{"compound": "amorphous form of InGaZnO4", "system": "O atom (bonded to 1 In, 1 Ga and 1 Zn; 3.06 Å from the defect) at interstitial H (charge +1; as a hydroxyl; nearest metals Zn at 2.3 Å, Zn at 2.3 Å, Zn at 2.6 Å, Zn at 2.6 Å and In at 2.8 Å)", "method": "HSE06 on r²SCAN geometries", "remark": "such values missed their lab check; a learned potential made the glass", "¹⁷O quadrupole coupling C_Q (eQV_zz/h) [MHz]": 4.02}